First-principles data

HSE06 on r2SCAN geometries gives 4H-SiC (P63mc) with Se on 1.56% of the C sites (7.6×10²⁰ cm⁻³) (periodic array of neutral dopants, site beside 4 Si (hexagonal), at the undoped r2SCAN lattice, site symmetry m, no spin-orbit coupling) (remark: not checked against measurements; another form is close in energy, and other methods may prefer it) a theoretical mean in-gap impurity-band position ⟨EIB⟩ − E_VBM of 2.29 eV, a theoretical in-gap impurity band minimum (energy above the VBM) of 1.97 eV, a theoretical upper edge of the dopant-induced band in the gap with respect to the valence-band maximum of 2.41 eV, an occupancy of the in-gap impurity band of 100 %, a degree of localisation on Se of the impurity band in the gap of 3 % and a degree of localisation of the in-gap impurity band on the atoms neighbouring Se of 26 %.
HSE06 on r2SCAN geometries gives Cd-doped BAs (F-43m, 3.12% of B sites substituted, 1.1×10²¹ cm⁻³) (periodically repeated neutral dopants, lattice constants fixed at the undoped r2SCAN values, no SOC) (remark: not checked against measurements; its carriers are neither clearly free nor bound; the valence band edge is ill-defined) a theoretical mean in-gap impurity-band position ⟨EIB⟩ − E_VBM of 0.08 eV, a theoretical in-gap impurity band minimum (energy above the VBM) of -0.22 eV, a theoretical upper edge of the dopant-induced band in the gap with respect to the valence-band maximum of 0.40 eV, an occupancy of the in-gap impurity band of 75 %, a degree of localisation on Cd of the impurity band in the gap of 12 % and a degree of localisation of the in-gap impurity band on the atoms neighbouring Cd of 26 %.
DFT-r2SCAN gives In2O3 (Ia-3) with Bi on 3.12% of the In sites (9.5×10²⁰ cm⁻³) (periodic array of neutral dopants, site beside 6 O, at the undoped r2SCAN lattice, site symmetry -3, no spin-orbit coupling) (remark: not checked against measurements; another form is close in energy, and other methods may prefer it) a theoretical mean in-gap impurity-band position ⟨EIB⟩ − E_VBM of 0.98 eV, a theoretical in-gap impurity band minimum (energy above the VBM) of 0.72 eV, a theoretical upper edge of the dopant-induced band in the gap with respect to the valence-band maximum of 1.03 eV, an occupancy of the in-gap impurity band of 100 %, a degree of localisation on Bi of the impurity band in the gap of 24 % and a degree of localisation of the in-gap impurity band on the atoms neighbouring Bi of 58 %.